Calculated properties

Crystal & Space group & System & Theory & Calculated smallest direct gap [eV] \\
\hline
PbSn$_{2}$Te$_{3}$ & No. 71 & (010) surface, 12.7 Å thick & GGA-PBEsol & 0.528 \\
BeAg2SnS4 & I-4 & (100) surface, 8.4 Å film & HSE & 2.434 \\
ordered PbSnS$_{1.5}$Se$_{0.5}$ & No. 99 & (110) surface, 8.8 Å thick & HSE & 1.093 \\
SrAl$_{2}$Te$_{4}$ & - & (100)-cut slab, approximately 12 Å thick, indexed in the ordered unit cell, with S on the outermost Te sites & HSE & 2.797 \\